## amorphous In-Ga oxide (In:Ga = 1:1), O atom (neighbours In at 2.11 Å (which has 7 O), In at 2.13 Å (5 O), In at 2.17 Å (4 O), In at 2.27 Å (7 O); 2.96 Å from the defect) at an O vacancy (charge +1; the missing O was bonded to 3 In and 1 Ga; nearest metals In at 2.1 Å, In at 2.2 Å, In at 2.5 Å, Ga at 3.2 Å and Ga at 3.2 Å)
LAK on r2SCAN geometries results
remark: a learned potential made the glass; this form is never the stable one in HSE06
net s spin on the atom (in its PAW sphere): 0.008 electrons
net p spin on the atom (in its PAW sphere): 0.059 electrons